Simulation summary

2H-gallium(III) arsenide, (11-20) biaxial strain, ε∥ = -1.5%, ε⊥ = 0 by r²SCAN -> strain energy 6.318 meV per atom, average in-plane stress (tensile positive) -2.919 GPa
ordered Cd0.4Hg0.6S0.6Se0.4 [Imm2], (001) biaxial strain, ε∥ = +2.4%, ε⊥ = 0 by GGA-PBEsol (remark: doubtful: two programs disagree under PBEsol) -> strain energy 10.75 meV per atom
YSH [P-6m2], ε_biax = +1.6% in the (11-20) plane by AM05 -> strain energy 4.937 meV per atom, average in-plane stress (tensile positive) 3.332 GPa
cubic gallium(III) nitride, ε_biax = +2% in the (110) plane by r²SCAN -> strain energy 11.71 meV per atom, average in-plane stress (tensile positive) 8.097 GPa
HfAuIn [F-43m], ε_biax = -1% in the (001) plane by PET-OMat-S (machine-learned potential) -> strain energy 2.331 meV per atom, average in-plane stress (tensile positive) -1.658 GPa
Cs2HgPo2 [C2/m], under uniaxial strain of +1% in the [001] direction by GGA-PBEsol -> strain energy 0.205 meV per atom, uniaxial stress (tension positive) 0.091 GPa
gallium sesquisulfide [Imm2], ε_biax = -0.5% in the (001) plane by LDA -> strain energy 0.395 meV per atom, average in-plane stress (tensile positive) -0.432 GPa
Cu3N [Pm-3m], -1.5% uniaxial strain along [111] by r²SCAN -> strain energy 0.528 meV per atom, uniaxial stress (tension positive) -0.818 GPa
BeZn2STe2 [P6_3mc], ε_biax = +3% in the (11-20) plane by GGA-PBEsol -> strain energy 15.49 meV per atom, average in-plane stress (tensile positive) 3.502 GPa
Ca4PbTe5 [I4/mmm], +3.6% shear deformation between [100] and [001] by r²SCAN -> strain energy 2.447 meV per atom, shear stress τ 0.659 GPa
lithium orthoniobate [I4/mmm], ε_biax = -1.5% in the (110) plane by GGA-PBEsol -> strain energy 2.971 meV per atom, average in-plane stress (tensile positive) -3.663 GPa
MgAs2O6 [P-31m], under uniaxial strain of -0.8% in the [11-20] direction by TPSS -> strain energy 0.666 meV per atom, uniaxial stress (tension positive) -2.297 GPa
Cs2RbMg3H9 [R-3m], under uniaxial strain of -2% in the [11-20] direction by r²SCAN -> strain energy 0.982 meV per atom, uniaxial stress (tension positive) -0.987 GPa
Ba4O3 [P-43m], +3.6% biaxial strain in the (111) plane, other dimensions held by mBEEF -> strain energy 16.59 meV per atom, average in-plane stress (tensile positive) 2.404 GPa
Ga5PAsSb3 [R3m], +1.6% biaxial strain in the (10-10) plane by HSE06 -> strain energy 5.445 meV per atom, average in-plane stress (tensile positive) 2.065 GPa
CsZn4P3 [P4/mmm], under uniaxial strain of +1.2% in the [001] direction by GGA-PBEsol -> strain energy 0.329 meV per atom, uniaxial stress (tension positive) 0.605 GPa